VPt₃ intermetallic in Pm3̄m, #221 / GGA-PBEsol / DOS near E_F (about ±0.2 eV): 1.069 states/eV per atom / average v_F: 2.501 10⁵ m/s / degree of spin polarisation around E_F: 74.00 % / maximum site-projected spin moment: 1.430 Bohr magnetons; vs measured: VPt3 (phase not stated): ordered moment 1 μB (for V, 1.7 K, atomically ordered)
Pd7Cu in Fm-3m / GGA-PBEsol / DOS near E_F (about ±0.2 eV): 1.498 states/eV per atom / G_VRH: 58.49 GPa / VRH-averaged elastic modulus E: 159.9 GPa / elastic constant C11: 246.8 GPa / elastic constant C12: 177.2 GPa / elastic constant C44: 82.88 GPa
HfCoGe2 in P4/nmm, +1.5% biaxial strain in the (110) plane / vdW-DF2 / DOS near E_F (about ±0.2 eV): 0.514 states/eV per atom
HfIr2Ga in I4/mmm, -1.6% biaxial strain in the (001) plane / HSE03+SOC / DOS near E_F (about ±0.2 eV): 0.218 states/eV per atom / average v_F: 9.196 10⁵ m/s / energy relative to the unstrained structure: 8.606 meV atom⁻¹ / ⟨σ_∥⟩ (tension positive): -5.656 GPa
MnN (manganese nitride) in P6̄2m, #189 / r²SCAN+SOC / DOS near E_F (about ±0.2 eV): 0.652 states/eV per atom / maximum site-projected spin moment: 3.216 Bohr magnetons / maximum absolute m_orb over all atomic sites: 0.004 Bohr magnetons; vs measured: MnN (θ, tetragonally distorted rocksalt, I4/mmm): ordered moment 3.3 μB (for Mn, 298 K, neutron powder diffraction)
HfCoCuAl intermetallic in Pmm2, #25 / HSE12 / DOS near E_F (about ±0.2 eV): 0.432 states/eV per atom / average v_F: 5.209 10⁵ m/s
CuIn2 in Fm-3m / LDA / DOS near E_F (about ±0.2 eV): 0.322 states/eV per atom / average v_F: 13.04 10⁵ m/s
TiWAl intermetallic in I4mm, #107 / vdW-DF2 / DOS near E_F (about ±0.2 eV): 1.137 states/eV per atom / average v_F: 2.165 10⁵ m/s
MnRh2Al3 in P4/mmm, +1.5% biaxial strain in the (001) plane, other dimensions held / optB88-vdW / DOS near E_F (about ±0.2 eV): 0.355 states/eV per atom / degree of spin polarisation around E_F: 2.62 % / maximum site-projected spin moment: 2.412 Bohr magnetons
Nb₂TiNi intermetallic in P4mm, #99 / HSEsol / DOS near E_F (about ±0.2 eV): 0.570 states/eV per atom
TaAgPtPd intermetallic in I4̄m2, #119 / HISS / DOS near E_F (about ±0.2 eV): 0.731 states/eV per atom / average v_F: 2.877 10⁵ m/s
SiPdGe in P6̄2m, #189 / HISS / DOS near E_F (about ±0.2 eV): 0.393 states/eV per atom
MnPtCu₂ intermetallic in I4/mmm, #139, ε_[110] = +4.5%, uniaxial / BLYP / DOS near E_F (about ±0.2 eV): 0.415 states/eV per atom / average v_F: 5.786 10⁵ m/s / degree of spin polarisation around E_F: -24.37 % / maximum site-projected spin moment: 3.679 Bohr magnetons
Sc₂AuAl intermetallic in P4/mmm, #123 / r²SCAN / DOS near E_F (about ±0.2 eV): 0.532 states/eV per atom / average v_F: 4.340 10⁵ m/s / polarization-averaged intraband plasma energy: 4.263 eV / ω_p (basal plane): 3.986 eV / bare c-axis plasma frequency ω_p,c: 4.770 eV / mean ρ_0 × λ over crystal directions: 14.66 10⁻¹⁶ Ω m²
W₃Rh₅ intermetallic in Amm2, #38, under 3 GPa / optB88-vdW / DOS near E_F (about ±0.2 eV): 0.790 states/eV per atom
Hf3Al2B4 in R32, +0.8% uniaxial strain along [1-100] / LDA / DOS near E_F (about ±0.2 eV): 0.124 states/eV per atom / energy relative to the unstrained structure: 0.720 meV atom⁻¹ / uniaxial stress (+ tensile, − compressive): 2.408 GPa
NbO (niobium oxide) in Pm3̄m, #221, under biaxial strain of +2% in the (110) plane / GGA-PBEsol / DOS near E_F (about ±0.2 eV): 0.402 states/eV per atom / energy relative to the unstrained structure: 14.56 meV atom⁻¹ / ⟨σ_∥⟩ (tension positive): 9.282 GPa
TaNb₄CN₄ in P3m1, #156 / LDA+SOC / DOS near E_F (about ±0.2 eV): 0.316 states/eV per atom
TiZn₂Ga intermetallic in P4/mmm, #123 / LDA / DOS near E_F (about ±0.2 eV): 0.358 states/eV per atom / average v_F: 5.307 10⁵ m/s
BaPdBiO6 in P312 / TM / DOS near E_F (about ±0.2 eV): 0.979 states/eV per atom
CuHf₂As₃ (copper hafnium arsenide) in P4̄m2, #115, lattice fixed to that of CuHf₂Sb₃ / HSE / DOS near E_F (about ±0.2 eV): 0.261 states/eV per atom
Pd₃In intermetallic in Pm3̄m, #221, ε_[110] = -0.8%, uniaxial / GGA-PBEsol / DOS near E_F (about ±0.2 eV): 0.825 states/eV per atom / average v_F: 3.516 10⁵ m/s / energy relative to the unstrained structure: 0.387 meV atom⁻¹ / uniaxial stress (+ tensile, − compressive): -1.088 GPa
RuCo₂Al₃ intermetallic in P4/mmm, #123 / AM05 / DOS near E_F (about ±0.2 eV): 0.437 states/eV per atom
Co₂AlSi₂ (cobalt aluminum silicide) in P3̄m1, #164 / OFR2 / DOS near E_F (about ±0.2 eV): 0.294 states/eV per atom